First-principles data

| Compound | Space group | System | Method | Average Zr 3d5/2 screening shift [eV] |
|---|---|---|---|---|
| ZrTaN$_2$ | P6$_3$/mmc | element: Zr | r2SCAN | -0.09 |